Formula  Space group  Case  Method  Remark  Result
monoclinic Cd₃Al₂SnO₈  Cm, #8  neutral Cd monovacancy (site 2 of 3), 28 atoms/cell  WC  -  cell spin magnetic moment 2.002 μ_B; maximum local spin moment 0.174 μ_B
monoclinic HfTiS₄  Pc, #7  Cl substituting for S (site 4 of 4), 1 out of 16  optB88-vdW  doubtful: the run may have ended in a false, metastable or unconverged electronic or spin state  cell spin magnetic moment 0.001 μ_B; maximum local spin moment 0.003 μ_B
beta-yttrium disilicate  -  Ga substituting for Si, 25% Ga doping  PBEsol  -  cell spin magnetic moment 1 μ_B; maximum local spin moment 0.203 μ_B
2H-silicon carbide  P6₃mc, #186  neutral C monovacancy, 36 atoms/cell  r2SCAN  doubtful  cell spin magnetic moment 2 μ_B
rhombohedral Mg₂TiSiO₆  R3, #146  Ga substituting for Si, 1 out of 4  PBEsol  -  cell spin magnetic moment 1 μ_B; maximum local spin moment 0.073 μ_B
trigonal Mo₄SSe₃Te₄  P3m1, #156  Ta substituting for Mo (next to 6 Te), 1 out of 16  rVV10  doubtful: the moment doesn't fit the electron count, so bands are partly filled on this k-mesh  cell spin magnetic moment 0.837 μ_B; maximum local spin moment 0.141 μ_B
ScSi2TaO8  I-4m2  Al substituting for Si (site 1 of 2), 25% Al  PBE  -  cell spin magnetic moment 0.993 μ_B; maximum local spin moment 0.136 μ_B
tetragonal aluminum arsenide  I4̄m2, #119  neutral As monovacancy, -1% biaxial strain in the (001) plane, 32-atom supercell  PBE+D4  -  cell spin magnetic moment 0.925 μ_B; maximum local spin moment 0.034 μ_B